Calculated properties

[r2SCAN+rVV10] Tl2SnSeS in P21/m: average Bader volume of Tl = 32.4 Å3, average Bader volume of Sn = 23.4 Å3, average Bader volume of Se = 34.0 Å3, average Bader volume of S = 27.3 Å3
[r2SCAN meta-GGA] GaNi2Y2 in Immm, No. 71: average Bader volume of Y = 16.0 Å3, average Bader volume of Ni = 19.1 Å3, average Bader volume of Ga = 21.5 Å3
[r2SCAN meta-GGA] Pt4Ti3 in R-3, No. 148: average Bader volume of Ti = 9.2 Å3, average Bader volume of Pt = 20.6 Å3
[r2SCAN meta-GGA] CsRuOsO6 in Imma: average Bader volume of Cs = 34.1 Å3, average Bader volume of Ru = 10.0 Å3, average Bader volume of Os = 9.7 Å3, average Bader volume of O = 12.8 Å3
[r2SCAN meta-GGA] SnInNb4C2 in P-6m2, No. 187: average Bader volume of Nb = 14.2 Å3, average Bader volume of In = 23.5 Å3, average Bader volume of Sn = 23.7 Å3, average Bader volume of C = 11.5 Å3
[r2SCAN+rVV10] ThCuTlTe3 in Cmcm, No. 63: average Bader volume of Tl = 30.9 Å3, average Bader volume of Cu = 16.5 Å3, average Bader volume of Th = 23.2 Å3, average Bader volume of Te = 40.0 Å3
[r2SCAN meta-GGA] RhPtSbO6 in P-31c, No. 163: average Bader volume of Pt = 12.2 Å3, average Bader volume of Rh = 12.3 Å3, average Bader volume of Sb = 8.9 Å3, average Bader volume of O = 10.8 Å3
[r2SCAN meta-GGA] Zr2YF11 in Ibam, No. 72: average Bader volume of Y = 11.9 Å3, average Bader volume of Zr = 9.7 Å3, average Bader volume of F = 14.6 Å3